compound & system & functional & remark & result \\
\hline
amorphous SiO₂ with 4.1 OH per 100 Å² of surface & W(CO)6 adsorbed, 1.45 nm² cell & transition-state theory on rev-vdW-DF2//r²SCAN+rVV10 & not checked against measurements; one patch of a glass that a learned potential made; the slab has a lower form & activation energy for molecular desorption from the Arrhenius equation at 250 °C 0.53 eV; log10(k_des/s⁻¹) for molecular desorption at 150 °C 11.3; log10(k_des/s⁻¹) for molecular desorption at 250 °C 12.5 \\
amorphous Al₂O₃ with 7.2 OH per 100 Å² of surface & MoO2Cl2 adsorbed on a full inhibitor layer of pyrrole (bound by pyrrole + OH* → C4H4N* + H2O; 2.7 per nm²), 1.11 nm² cell & transition-state theory on optB88-vdW//r²SCAN+rVV10 & not checked against measurements; one patch of a glass that a learned potential made; the slab has a lower form; with estimated vibrations & activation energy for molecular desorption from the Arrhenius equation at 400 °C 1.17 eV; log10(k_des/s⁻¹) for molecular desorption at 250 °C 6.4; log10(k_des/s⁻¹) for molecular desorption at 400 °C 9.0; log10(k_des/s⁻¹) for molecular desorption at 550 °C 10.5 \\
non-crystalline Si₃N₄ with 4.3 surface NH₂ and 4.3 surface NH per square nanometer & RuO4 adsorbed on a full inhibitor layer of 1,2,4-triazole (bound by triazole + NH2* → C2H2N3* + NH3; 3.4 per nm²), 1.16 nm² cell & transition-state theory on HSE06-D3(BJ)//r²SCAN+rVV10 & not checked against measurements; one patch of a glass that a learned potential made; the slab has a lower form; with estimated vibrations & activation energy for molecular desorption from the Arrhenius equation at 250 °C 0.52 eV; log10(k_des/s⁻¹) for molecular desorption at 150 °C 9.1; log10(k_des/s⁻¹) for molecular desorption at 250 °C 10.4; log10(k_des/s⁻¹) for molecular desorption at 350 °C 11.1 \\
clean cobalt (0001) surface & tetrakis(dimethylamido)hafnium adsorbed on a full inhibitor layer of 3-hexyne (bound by hexyne → C6H9* + ½ H2; 3.4 per nm²), less one molecule per cell,, 1.47 nm² cell & transition-state theory on optB88-vdW//r²SCAN+rVV10 & not checked against measurements; with estimated vibrations & activation energy for molecular desorption from the Arrhenius equation at 250 °C 0.93 eV; log10(k_des/s⁻¹) for molecular desorption at 150 °C 8.0; log10(k_des/s⁻¹) for molecular desorption at 250 °C 10.2; log10(k_des/s⁻¹) for molecular desorption at 350 °C 11.6 \\
amorphous HfO2 with 6.7 OH per nm² & tetrakis(dimethylamido)hafnium adsorbed on a full inhibitor layer of (diethylamino)trimethylsilane (bound by SiMe3(NEt2) + H* → SiC3H9* + C4H11N; 2.5 per nm²), 1.19 nm² cell & transition-state theory on optB88-vdW//r²SCAN+rVV10 & not checked against measurements; one patch of a glass that a learned potential made; with estimated vibrations & activation energy for molecular desorption from the Arrhenius equation at 250 °C 1.04 eV; log10(k_des/s⁻¹) for molecular desorption at 150 °C 6.7; log10(k_des/s⁻¹) for molecular desorption at 250 °C 9.1; log10(k_des/s⁻¹) for molecular desorption at 350 °C 10.7 \\
bare Ru(0001) & pivalic acid adsorbed, 1.01 nm² cell & transition-state theory on rev-vdW-DF2//r²SCAN+rVV10 & this method missed its lab check on desorption & activation energy for molecular desorption from the Arrhenius equation at 250 °C 0.99 eV; log10(k_des/s⁻¹) for molecular desorption at 150 °C 5.6; log10(k_des/s⁻¹) for molecular desorption at 250 °C 7.9; log10(k_des/s⁻¹) for molecular desorption at 350 °C 9.4; log10(k_des/s⁻¹) for molecular desorption at 450 °C 10.5 \\
clean tungsten (110) surface & MoCl5 adsorbed on a full inhibitor layer of butylphosphonic acid (bound by BuPO3H2 → PC4H10O3* + ½ H2; 5.4 per nm²), less one molecule per cell,, 1.48 nm² cell & transition-state theory on rev-vdW-DF2//r²SCAN+rVV10 & not checked against measurements; the adsorbed precursor is ionized, so this holds only at about one per cell; the reference layer relaxed to a lower form; with estimated vibrations & activation energy for molecular desorption from the Arrhenius equation at 400 °C 1.97 eV; log10(k_des/s⁻¹) for molecular desorption at 250 °C -2.1; log10(k_des/s⁻¹) for molecular desorption at 400 °C 2.1; log10(k_des/s⁻¹) for molecular desorption at 550 °C 4.8 \\
clean TiN(100) & bis(cyclopentadienyl)ruthenium adsorbed on a full inhibitor layer of aniline (bound by aniline → C6H6N* + ½ H2; 4.5 per nm²), less one molecule per cell,, 1.78 nm² cell & transition-state theory on rev-vdW-DF2//r²SCAN+rVV10 & not checked against measurements; with estimated vibrations & activation energy for molecular desorption from the Arrhenius equation at 250 °C 1.03 eV; log10(k_des/s⁻¹) for molecular desorption at 150 °C 4.0; log10(k_des/s⁻¹) for molecular desorption at 250 °C 6.4; log10(k_des/s⁻¹) for molecular desorption at 350 °C 8.0 \\
hydroxylated m-ZrO₂(1̄11) with 4.5 × 10¹⁴ bridging OH/cm² & HfCl4 adsorbed on a full inhibitor layer of acetylacetone (enol) (bound by Hacac + OH* → C5H7O2* + H2O; 3.0 per nm²), less one molecule per cell,, 1.33 nm² cell & transition-state theory on ωB97M-V//r²SCAN+rVV10 & not checked against measurements; the reference layer relaxed to a lower form; with estimated vibrations & activation energy for molecular desorption from the Arrhenius equation at 250 °C 2.17 eV; log10(k_des/s⁻¹) for molecular desorption at 150 °C -8.6; log10(k_des/s⁻¹) for molecular desorption at 250 °C -3.7; log10(k_des/s⁻¹) for molecular desorption at 350 °C -0.3 \\
clean (010) surface of orthorhombic NiSi (Pnma, b < a and b < c) & MoCl5 adsorbed on a full inhibitor layer of aniline (bound by aniline → C6H6N* + H*; 2.7 per nm²), less one molecule per cell,, 1.13 nm² cell & transition-state theory on optB88-vdW//r²SCAN+rVV10 & not checked against measurements; the slab has a lower form; with estimated vibrations & activation energy for molecular desorption from the Arrhenius equation at 400 °C 2.74 eV; log10(k_des/s⁻¹) for molecular desorption at 250 °C -8.9; log10(k_des/s⁻¹) for molecular desorption at 400 °C -3.0; log10(k_des/s⁻¹) for molecular desorption at 550 °C 0.7 \\
clean molybdenum (110) surface & diethyl disulfide adsorbed, 1.12 nm² cell & transition-state theory on optB88-vdW//r²SCAN+rVV10 & not checked against measurements & activation energy for molecular desorption from the Arrhenius equation at 250 °C 2.13 eV; log10(k_des/s⁻¹) for molecular desorption at 150 °C -7.9; log10(k_des/s⁻¹) for molecular desorption at 250 °C -3.0; log10(k_des/s⁻¹) for molecular desorption at 350 °C 0.3; log10(k_des/s⁻¹) for molecular desorption at 450 °C 2.6 \\
bare Cu(111) & HfCl4 adsorbed on a full inhibitor layer of 2,2,6,6-tetramethyl-3,5-heptanedione (enol) (bound by Hthd → C11H19O2* + ½ H2; 1.3 per nm²), 1.48 nm² cell & transition-state theory on optB88-vdW//r²SCAN+rVV10 & not checked against measurements; the inhibitors move aside, over an unknown barrier; with estimated vibrations & activation energy for molecular desorption from the Arrhenius equation at 250 °C 0.64 eV; log10(k_des/s⁻¹) for molecular desorption at 150 °C 8.8; log10(k_des/s⁻¹) for molecular desorption at 250 °C 10.3; log10(k_des/s⁻¹) for molecular desorption at 350 °C 11.3 \\
amorphous Si₂N₂O slab bearing NH₂ (1.7 nm⁻²), OH (3.4 nm⁻²) and NH (3.4 nm⁻²) & MoCl5 adsorbed on a full inhibitor layer of (dimethylamino)trimethylsilane (bound by SiMe3(NMe2) + H* → SiC3H9* + C2H7N; 2.5 per nm²), less one molecule per cell,, 1.18 nm² cell & transition-state theory on HSE06-D3(BJ)//r²SCAN+rVV10 & not checked against measurements; its electronic state is in doubt; one patch of a glass that a learned potential made; the slab has a lower form; with estimated vibrations & activation energy for molecular desorption from the Arrhenius equation at 400 °C 0.60 eV; log10(k_des/s⁻¹) for molecular desorption at 250 °C 10.7; log10(k_des/s⁻¹) for molecular desorption at 400 °C 12.0; log10(k_des/s⁻¹) for molecular desorption at 550 °C 12.8 \\
clean C54-TiSi₂(001) & tetrakis(ethylmethylamido)hafnium adsorbed, 1.57 nm² cell & transition-state theory on rev-vdW-DF2//r²SCAN+rVV10 & not checked against measurements; includes a rearrangement of the surface; the slab has a lower form & activation energy for molecular desorption from the Arrhenius equation at 250 °C 2.90 eV; log10(k_des/s⁻¹) for molecular desorption at 150 °C -11.4; log10(k_des/s⁻¹) for molecular desorption at 250 °C -4.8; log10(k_des/s⁻¹) for molecular desorption at 350 °C -0.3; log10(k_des/s⁻¹) for molecular desorption at 450 °C 2.9 \\
amorphous TiO₂ with 4.1 OH per 100 Å² of surface & MoO2Cl2 adsorbed on a full inhibitor layer of bis(dimethylamino)dimethylsilane (bound by SiMe2(NMe2)2 + H* → SiC4H12N* + C2H7N; 2.0 per nm²), 1.46 nm² cell & transition-state theory on optB88-vdW//r²SCAN+rVV10 & not checked against measurements; one patch of a glass that a learned potential made; with estimated vibrations & activation energy for molecular desorption from the Arrhenius equation at 400 °C 1.17 eV; log10(k_des/s⁻¹) for molecular desorption at 250 °C 5.8; log10(k_des/s⁻¹) for molecular desorption at 400 °C 8.4; log10(k_des/s⁻¹) for molecular desorption at 550 °C 10.0 \\